Simulation summary

Na2MgB4C4 in P2/c by r²SCAN+rVV10 → modulus of elasticity in shear 114 GPa, elastic modulus 276 GPa
Sc4C2SbF2 in P6_3/mmc by r²SCAN → modulus of elasticity in shear 62 GPa, elastic modulus 156 GPa
barium thallium oxide Ba5Tl3O in P4/nmm by r²SCAN → modulus of elasticity in shear 15 GPa, elastic modulus 36 GPa
titanium tantalum germanide Ti4TaGe3 in I4/mcm by r²SCAN → modulus of elasticity in shear 75 GPa, elastic modulus 192 GPa
Ag2CdGeSe4 in Pmn21 by r²SCAN+rVV10 → modulus of elasticity in shear 13 GPa, elastic modulus 35 GPa
Pt7Te in Fm-3m by r²SCAN+rVV10 → modulus of elasticity in shear 25 GPa, elastic modulus 74 GPa
sodium strontium palladium silicide NaSrPd4Si4 in Cmmm by r²SCAN → modulus of elasticity in shear 37 GPa, elastic modulus 98 GPa
Ba4CrGeS8 in Pmc2_1 by r²SCAN → modulus of elasticity in shear 15 GPa, elastic modulus 40 GPa
KBa3GeSe3 in I-43m by r²SCAN → modulus of elasticity in shear 14 GPa, elastic modulus 35 GPa
GeS2 in P42/nmc by r²SCAN+rVV10 → modulus of elasticity in shear 14 GPa, elastic modulus 34 GPa; vs expt.: GeS2 (amorphous): shear modulus = 6.06 GPa (glass, listed for glass transition range), Young's modulus = 20 GPa
Ni-Rh-Ga compound Ni5Rh2Ga in P4/mmm by r²SCAN → modulus of elasticity in shear 83 GPa, elastic modulus 222 GPa
mercury cadmium sulfide Hg2CdS3 in Cc by r²SCAN+rVV10 → modulus of elasticity in shear 14 GPa, elastic modulus 39 GPa
Ca7YCu6O12Cl4 in Amm2 by r²SCAN+rVV10 → modulus of elasticity in shear 55 GPa, elastic modulus 138 GPa
platinum copper beryllium germanide Pt3Cu4Be16Ge in R3m by r²SCAN → modulus of elasticity in shear 130 GPa, elastic modulus 309 GPa
gadolinium indium selenide GdIn7Se20 in P1 by r²SCAN+rVV10 → modulus of elasticity in shear 7 GPa, elastic modulus 20 GPa
scandium titanium arsenide Sc7TiAs8 in Fm-3m by r²SCAN → modulus of elasticity in shear 64 GPa, elastic modulus 157 GPa